| crystal | space group | case | theory | result |
|---|---|---|---|---|
| BaCaPtAl | R3m, No. 160 | - | DFT-PBEsol | density of states within about 0.4 eV of the Fermi level 0.892 states/eV per atom; shear modulus (Hill average) 5.91 GPa; Young's modulus (Hill average) 16.39 GPa; elastic constant C11 49.70 GPa; elastic constant C12 37.98 GPa; elastic constant C13 12.96 GPa |
| SrIn4Ga3 | P4/mmm | Tl substituting for Ga (5-fold site), 1 in 12 | r2SCAN+SOC | density of states within about 0.4 eV of the Fermi level 0.319 states/eV per atom |
| V7Cr | I4/mmm, No. 139 | Nb dopant on a Cr site, 1 out of 4 | DFT-r2SCAN | density of states within about 0.4 eV of the Fermi level 1.493 states/eV per atom |
| SrScSb | I4/mmm | Ti substituting for Sc, 1 in 10 | HISS | density of states within about 0.4 eV of the Fermi level 0.416 states/eV per atom; spin polarisation near the Fermi level 36.52 %; net spin moment of the cell 10.34 μB; largest spin moment on one atom 2.160 μB |